Calculated properties

crystal; symmetry; method; result
Ag2HgSeI2; Cmc21; r2SCAN+rVV10; "mean atoms-in-molecules (AIM) charge on Ag 0.34 e; mean atoms-in-molecules (AIM) charge on Hg 0.42 e; mean atoms-in-molecules (AIM) charge on Se -0.33 e; mean atoms-in-molecules (AIM) charge on I -0.38 e"
InI2F; Immm; r2SCAN + spin-orbit coupling; "valence-band spin splitting Δv 0.00 meV; spin-splitting parameter α of the valence band 0.00 eV Å; conduction band spin-splitting energy 0.00 meV; spin-splitting coefficient α for conduction electrons 0.00 eV Å"